{"formula": "wurtzite AlN", "case": "Mg_Al–Zn_Al, charge +1, spin 3/2, about C1 symmetry, nucleus: Mg with 4 N at 1.98 to 2.25 Å, part of the defect, 2.25 Å from the atom with the most spin", "xc": "HSE06", "remark": "the ground state is unsure; the isotropic part lacks core polarization", "²⁵Mg HFC principal component Aii (smallest in magnitude) [MHz]": 3.37, "principal value of A(²⁵Mg) with the second-largest magnitude [MHz]": 4.58, "largest-magnitude principal value of the ²⁵Mg hyperfine tensor [MHz]": 5.65}
{"formula": "bixbyite In2O3", "case": "Mg_In–Mo_In, charge +1, spin 1/2, on the In site with 6 O at a mean 2.18 Å and the In site with 6 O at a mean 2.19 Å, about C1 symmetry, nucleus: Mg with 5 O at 2.04 to 2.18 Å, part of the defect, 3.45 Å from the atom with the most spin", "xc": "HSE06", "remark": "the isotropic part lacks core polarization", "²⁵Mg HFC principal component Aii (smallest in magnitude) [MHz]": -0.35, "principal value of A(²⁵Mg) with the second-largest magnitude [MHz]": -0.36, "largest-magnitude principal value of the ²⁵Mg hyperfine tensor [MHz]": -0.70}
{"formula": "rock-salt MgO", "case": "Na_Mg–H_i, charge -1, spin 1/2, about C3v symmetry, nucleus: Mg with 6 O at 1.98 to 2.12 Å, 3.53 Å from the atom with the most spin, mean of 3 alike", "xc": "HSE06", "remark": "this charge is never the stable one; the isotropic part lacks core polarization", "²⁵Mg HFC principal component Aii (smallest in magnitude) [MHz]": -0.70, "principal value of A(²⁵Mg) with the second-largest magnitude [MHz]": -0.80, "largest-magnitude principal value of the ²⁵Mg hyperfine tensor [MHz]": -1.29}
{"formula": "β-Ga2O3", "sg": "C2/m, no. 12", "case": "F_O–Mg_Ga, charge +1, spin 1/2, on the O site with 3 Ga at a mean 1.91 Å and the Ga site with 6 O at a mean 2.00 Å, about C1 symmetry, nucleus: Mg with 5 O at 1.96 to 2.13 Å and 1 F at 2.11 Å, part of the defect, 2.13 Å from the atom with the most spin", "xc": "HSE06", "remark": "the isotropic part lacks core polarization", "²⁵Mg HFC principal component Aii (smallest in magnitude) [MHz]": 1.61, "principal value of A(²⁵Mg) with the second-largest magnitude [MHz]": 2.49, "largest-magnitude principal value of the ²⁵Mg hyperfine tensor [MHz]": 2.50}